DFT results

compound & space group & method & result \\
\hline
C8H8CuN6O4 & P21/c, monoclinic & r2SCAN+rVV10 shifted to the HSE06 gap & refractive index along the b axis at 589 nm 1.68; n (λ = 589 nm, E at 50° to a) 2.02; n(589 nm) at 34° from c 2.15 \\
C14H11N2NdO11 & P-1, triclinic & r2SCAN+rVV10 & carbon 2p occupation number per atom 2.5; VBM-referenced center of mass of the occupied C 2p partial DOS -5.10 eV; oxygen 2p occupation number per atom 4.8; VBM-referenced center of mass of the occupied O 2p partial DOS -3.07 eV \\
UNaBrCl4 & C2/m, monoclinic & r2SCAN+U & U spin moment magnitude (with SOC) 1.76 μ_B; total ms (with SOC) 1.91 μB per formula unit \\
PtCoY2 & Pmc21, orthorhombic & r²SCAN & modulus of rigidity (G) 30.0 GPa; tensile modulus 80.5 GPa; Poisson ratio 0.34; ρ_calc 8.23 g/cm³; K 83.2 GPa; universal elastic anisotropy index 0.27 \\
Ac2PbBr8 & C2/m, monoclinic & r2SCAN shifted to the HSE06 gap+SOC & direct absorption onset at α = 1 μm⁻¹ 3.48 eV; calculated absorption onset relative to the band gap 0.04 eV; direct absorption onset at α = 10 μm⁻¹ 3.93 eV; direct optical absorption coefficient α at λ = 589 nm 0.00 per μm; η_max of an ideal 0.5 μm thick solar cell (direct transitions only) 1.3 % \\
Sn2NiTi8 & Cm, monoclinic & r²SCAN & Ti 3d contribution to N(EF) in states per eV per Ti atom 0.54; Ni 3d contribution to N(EF) in states per eV per Ni atom 0.28; Sn 5s contribution to N(EF) in states per eV per Sn atom 0.011; Sn 5p contribution to N(EF) in states per eV per Sn atom 0.090 \\
Ti2MnCoIr2Ga2 & P-4m2 & r²SCAN & CIELAB lightness L* 73; CIE 1976 a* coordinate 0.00; color parameter b* -4; CIE 1976 a,b chroma 4 \\
GaAu3Sr & P63/mmc, hexagonal & r²SCAN & reflectance at 450 nm 64 %; reflectance at 550 nm 61 %; reflectance at 633 nm 58 %; reflectance at 650 nm 61 % \\